Simulation summary

| crystal | case | functional | remark | result |
|---|---|---|---|---|
| a-In–Ga–Zn–O with cation ratio In:Ga:Zn = 2:3:1 | Ga atom (bonded to 5 O; 3.09 Å from the defect) at an O vacancy (charge +2; the missing O was bonded to 2 In and 1 Ga; nearest metals In at 2.1 Å, In at 2.4 Å, Ga at 2.8 Å, Ga at 3.1 Å and Zn at 3.3 Å) | r2SCAN | such values missed their lab check; a learned potential made the glass; includes a lasting rearrangement of the glass | quadrupole coupling C_Q of ⁷¹Ga 9.9 MHz; field-gradient asymmetry η 0.65 |
| a-In–Ga–Zn–O with cation ratio In:Ga:Zn = 1:2:1 | Ga atom (neighbours O at 1.84, 1.86, 1.94, 2.11 and 2.17 Å; nearest metal Ga at 2.87 Å; 3.05 Å from the defect) at an O vacancy (charge +2; the missing O was bonded to 1 In and 2 Ga; nearest metals In at 2.4 Å, Ga at 2.4 Å, Zn at 2.7 Å, Zn at 2.8 Å and Zn at 3.0 Å) | r2SCAN | such values missed their lab check; a learned potential made the glass | quadrupole coupling C_Q of ⁷¹Ga 17.5 MHz; field-gradient asymmetry η 0.28 |
| amorphous In-Ga-Zn oxide (In:Ga:Zn = 1:4:1) | Ga atom (bonded to 4 O; 2.62 Å from the defect) at an O vacancy (charge 0; the missing O was bonded to 1 In, 1 Ga and 1 Zn; nearest metals In at 2.3 Å, Zn at 2.3 Å, Ga at 2.6 Å, Ga at 2.6 Å and Zn at 3.2 Å) | r2SCAN | such values missed their lab check; a learned potential made the glass; it may ionize in a larger cell; includes a lasting rearrangement of the glass | quadrupole coupling C_Q of ⁷¹Ga 25.6 MHz; field-gradient asymmetry η 0.29 |
| amorphous indium-gallium oxide (1:1 In:Ga) | Ga atom (bonded to 4 O at 1.79 to 1.89 Å) (the higher in coupling of 2 such), quenched sample no. 5, free of defects | HSE06 on r2SCAN geometries | such values missed their lab check; a learned potential made the glass | quadrupole coupling C_Q of ⁷¹Ga -16.0 MHz |
| amorphous indium-gallium oxide (2:1 In:Ga) | Ga atom (bonded to 4 O; 3.40 Å from the defect) at interstitial H (charge -1; as H on metal; nearest metals In at 1.7 Å, In at 2.7 Å, In at 2.9 Å, In at 3.3 Å and In at 3.4 Å) | LAK on r2SCAN geometries | such values missed their lab check; a learned potential made the glass; usually not the lowest form at this charge; includes a lasting rearrangement of the glass | quadrupole coupling C_Q of ⁷¹Ga 15.9 MHz |
| amorphous gallium-zinc oxide (2:1 Ga:Zn) | Ga atom (bonded to 4 O at 1.82 to 1.93 Å), quenched sample no. 4, free of defects | HSE06 on r2SCAN geometries | such values missed their lab check; a learned potential made the glass | quadrupole coupling C_Q of ⁷¹Ga -24.1 MHz |
| amorphous gallium-zinc oxide (5:1 Ga:Zn) | Ga atom (bonded to 5 O at 1.84 to 2.09 Å), quenched sample no. 8, free of defects | HSE06 on r2SCAN geometries | such values missed their lab check; a learned potential made the glass | quadrupole coupling C_Q of ⁷¹Ga -15.7 MHz |
| a-In–Ga–Zn–O with cation ratio In:Ga:Zn = 3:2:1 | Ga atom (bonded to 4 O at 1.82 to 1.87 Å), quenched sample no. 5, free of defects | r2SCAN | such values missed their lab check; a learned potential made the glass | quadrupole coupling C_Q of ⁷¹Ga 12.3 MHz; field-gradient asymmetry η 0.86 |
| amorphous Ga2O3 | Ga atom (bonded to 5 O; 4.00 Å from the defect) at an O vacancy with one H 2.1 Å away (charge -1; as H on metal; the missing O was bonded to 3 Ga; the metals nearest to the vacant site are Ga at 1.4 Å, Ga at 1.6 Å, Ga at 2.2 Å, Ga at 3.2 Å and Ga at 3.6 Å) | LAK on r2SCAN geometries | such values missed their lab check; a learned potential made the glass; metals trap two of the electrons | quadrupole coupling C_Q of ⁷¹Ga -18.4 MHz |
| a-In–Ga–Zn–O with cation ratio In:Ga:Zn = 1:3:6 | Ga atom (bonded to 4 O at 1.81 to 1.87 Å), quenched sample no. 8, free of defects | HSE06 on r2SCAN geometries | such values missed their lab check; a learned potential made the glass | quadrupole coupling C_Q of ⁷¹Ga 18.6 MHz |
| amorphous indium-gallium oxide (1:5 In:Ga) | Ga atom (bonded to 4 O; 3.83 Å from the defect) at interstitial H (charge -1; as a hydroxyl; nearest metals Ga at 2.4 Å, In at 2.6 Å, Ga at 2.7 Å, Ga at 2.9 Å and Ga at 2.9 Å) | LAK on r2SCAN geometries | such values missed their lab check; a learned potential made the glass; metals trap two of the electrons, and in HSE06 such forms are almost never as stable as charge +1 | quadrupole coupling C_Q of ⁷¹Ga 12.0 MHz |
| amorphous indium-gallium oxide (1:2 In:Ga) | Ga atom (bonded to 5 O and 1 H; to 5 O without the defect; 1.87 Å from the defect) at interstitial H (charge -1; as H on metal; nearest metals Ga at 1.7 Å, Ga at 1.9 Å, In at 3.3 Å, Ga at 3.4 Å and Ga at 3.4 Å) | LAK on r2SCAN geometries | such values missed their lab check; a learned potential made the glass; usually not the lowest form at this charge | quadrupole coupling C_Q of ⁷¹Ga -11.5 MHz |
| a-In–Ga–Zn–O with cation ratio In:Ga:Zn = 2:1:2 | Ga atom (bonded to 4 O at 1.80 to 1.88 Å), quenched sample no. 6, free of defects | HSE06 on r2SCAN geometries | such values missed their lab check; a learned potential made the glass | quadrupole coupling C_Q of ⁷¹Ga -16.7 MHz |
| amorphous gallium-zinc oxide (1:1 Ga:Zn) | Ga atom (bonded to 4 O at 1.80 to 1.88 Å) (the higher in coupling of 2 such), quenched sample no. 7, free of defects | r2SCAN | such values missed their lab check; a learned potential made the glass | quadrupole coupling C_Q of ⁷¹Ga 12.6 MHz; field-gradient asymmetry η 0.73 |
| a-In–Ga–Zn–O with cation ratio In:Ga:Zn = 1:3:2 | Ga atom (bonded to 4 O; 3.31 Å from the defect) at an O vacancy holding one H (charge -1; as H on metal; the missing O was bonded to 2 Ga and 2 Zn; nearest metals Ga at 1.8 Å, Zn at 2.2 Å, Ga at 2.4 Å, Zn at 3.3 Å and Ga at 3.6 Å) | HSE06 on r2SCAN geometries | such values missed their lab check; a learned potential made the glass; metals trap two of the electrons, and in HSE06 such forms are almost never as stable as charge +1 | quadrupole coupling C_Q of ⁷¹Ga -20.6 MHz |
| a-In–Ga–Zn–O with cation ratio In:Ga:Zn = 4:1:1 | Ga atom (bonded to 4 O; 3.94 Å from the defect) at an O vacancy (charge 0; the missing O was bonded to 4 In; nearest metals In at 1.6 Å, In at 1.9 Å, In at 2.0 Å, In at 2.7 Å and In at 3.6 Å) | HSE06 on r2SCAN geometries | such values missed their lab check; a learned potential made the glass | quadrupole coupling C_Q of ⁷¹Ga 21.1 MHz |